Ag6As6HgO24Sr5 (P-1) | r2SCANh | calculated band gap 2.42 eV
AlCs2GaTe4 (C2) | HSEsol | volume 40.0 Å³/atom
FeSi-type RuSi (P213) | an optimally tuned hybrid (PBE-based, with a spin-orbit correction) | calculated excess of the least direct gap over the band gap, by the optimally tuned hybrid 0.10 eV
Bi6Cl6MoO9 (P21/m) | r2SCAN+D4 | volume 17.7 Å³/atom
LaO3Sc (R-3c), element: O, temperature: 1200, vacancies: 2 | PET-MAD corrected by r2SCAN+U, by classical dynamics | log10 of O's tracer diffusion coefficient (or its upper limit) at 1200 K with 2% of its sites empty, in dynamics under a potential corrected by DFT -6.59 cm²/s | log ionic conductivity of O (or its upper limit) at 1200 K with 2% of its sites empty -0.74 log₁₀ of S/cm | activation energy of O's diffusion with 2% of its sites empty, in dynamics under a potential corrected by DFT 0.57 eV
Ti2W (I4/mmm) | r2SCAN | formation energy 0.06 eV/atom
PdCu2Be6 (I41/amd) | r2SCAN+rVV10 | magnetic moment 0.00 μB/atom
(001)-oriented I4O3Y4 surface (Pmm2) | r2SCAN+rVV10 | surface energy 0.14 J/m2
IMoNbTe3 (C2/m) | r2SCAN+rVV10 | magnetic moment 0.00 μB/atom
Sc5Tl2B8 (R-3m) | r2SCAN+rVV10 | bulk modulus 140 GPa
Na3S16Sc8Zr3 (R3m) | r2SCAN | density 3.35 g/cm³ | energy above competing phases 33 meV/atom | cohesive energy 5.36 eV/atom | states at Fermi level 0.29 per eV per atom
AcAt3 (P63/m) | r2SCAN+rVV10 | calculated least direct gap 2.83 eV